Calculated properties

LAK + Landauer transport gives the Σ77 (645)[11-2] symmetric tilt grain boundary in fcc Rh (remark: the same calculation in r2SCAN missed its lab check) a resistance–area product (RA) of 0.315 fΩ m², an average electron reflection coefficient of 41.5 % and a Landauer–Büttiker conductance per unit area of 1.318 ×10¹⁵ S/m². DFT-PBEsol predicts that the Ruddlesden-Popper phase Ba2ZrO4 (stress-free, space group P42/ncm, the ideal Ruddlesden-Popper cell's axes a ≤ b, single domain at 0 K and fixed strain) (remark: not checked against measurements; functionals give different space groups) has a b-axis relative permittivity between −1 and +1 MV/cm of 50.7, a ΔP_b from 0 to 1 MV/cm (E ∥ b) of 4.40 μC cm⁻² and a stored energy density ∫E dP from 0 to 1 MV/cm along b of 2.23 J/cm³. ωB97M-V//ωB97X-D3(BJ) predicts that loss of CO from gas-phase Mo(CO)4(NH3)⁺ to form Mo(CO)3(NH3)⁺ (remark: not checked against measurements; far from the other functionals) has a dissociation energy at 0 K of 1.31 eV. HSE06+D3(BJ)//r2SCAN+rVV10 gives Au_6 on Si(111):CH3, one CH3 per outermost Si atom (unreacted with the surface) (remark: the same calculation in r2SCAN+rVV10 missed its lab check) an energy of the heaped or upright form less the flat-lying form of 0.26 eV. transition-state theory on optB88-vdW//r2SCAN+rVV10 gives bis(dimethylamino)dimethylsilane adsorbed on model native oxide of Cu: Cu2O(100), bridging OH coverage 5.6 per nm² (1.43 nm² surface unit cell, gas-phase pressure of 10 Pa) (remark: not checked against measurements) a log10 of the equilibrium site occupancy (fraction of sites) by the intact molecule at 250 °C, neglecting reactions of -5.3. DFT-r2SCAN predicts that a Ga atom (bonded to 4 O; 3.89 Å from the defect) at an O vacancy holding one H (charge -1; as H on metal; the missing O was bonded to 3 Ga; nearest metals Ga at 1.4 Å, Zn at 2.0 Å, Ga at 2.3 Å, Zn at 3.0 Å and Ga at 3.2 Å) in a-In–Ga–Zn–O with cation ratio In:Ga:Zn = 1:2:1 (remark: such values missed their lab check; a learned potential made the glass; metals trap two of the electrons, and in HSE06 such forms are almost never as stable as charge +1; the sign means little, as η is near 1) has a ⁷¹Ga quadrupolar coupling constant C_Q of -15.3 MHz and a quadrupolar asymmetry parameter η_Q of 0.99. r2SCAN-D4//PBE0-D3(BJ) predicts that the gas-phase reaction CH3N(CH3)CHCH2 → HN(CH3)2 + C2H2 (remark: not checked against measurements) has an enthalpy of reaction at 298 K of 184.2 kJ/mol. r2SCAN+rVV10 gives TMGa on the bare RuAl(110) surface (coverage 1.00 × 10¹⁴ cm⁻², molecular state) (remark: at best metastable, as a reacted form is lower in r2SCAN+rVV10) a net QTAIM charge of the adsorbate of -0.30 e and a work function shift upon adsorption of -0.40 eV. LAK on r2SCAN geometries predicts that an O atom (bonded to 1 Ga and 2 Zn; 3.70 Å from the defect) at an O vacancy (charge 0; the missing O was bonded to 1 In, 1 Ga and 2 Zn; nearest metals In at 1.5 Å, Zn at 2.2 Å, Zn at 2.3 Å, Ga at 2.7 Å and Zn at 3.5 Å) in a-In–Ga–Zn–O with cation ratio In:Ga:Zn = 1:1:2 (remark: such values missed their lab check; a learned potential made the glass) has a ¹⁷O quadrupolar coupling constant C_Q of 4.05 MHz. DFT-r2SCAN predicts that Ba_Hf in m-hafnia (spin state with total moment 1 μB for defect charge +1 and 0 μB for defect charge 0) has a mass-weighted structural difference ΔQ = (Σ m_i ΔR_i²)^½ between charge states +1 and 0 of 2.70 amu^½ Å and a ΔR_max between charge states +1 and 0 of 0.25 angstrom. harmonic transition-state theory on rev-vdW-DF2 gives the elementary step *SiHOC(CH3)(CHC(CH3)(O)) → *acac + *SiH over PtSi(011) (Si-terminated, cell with b < a < c) (acac: acetylacetonate) (remark: this method missed its lab check on barriers; a much lower path may exist) a 200 °C forward rate constant, log10(k/s⁻¹) of -1.4, a 300 °C forward rate constant, log10(k/s⁻¹) of 1.5, a 400 °C forward rate constant, log10(k/s⁻¹) of 3.4 and a lg(k_rev/s⁻¹) at 300 °C, site-normalised, unit coverages of 4.7. r2SCAN+rVV10 gives antipolar orthorhombic (Pbca) ZrO2 with Si on 6.25% of the cation sites (clamped to the polar phase's (001) plane at +3% biaxial strain, in its own lowest orientation, one quasi-random Zr30Si2O64 cell) (remark: not checked against measurements) a smallest of the three pseudocubic lattice parameters of 4.894 angstrom, an intermediate pseudocubic lattice parameter of 5.200 angstrom and a longest pseudocubic axis of 5.465 angstrom.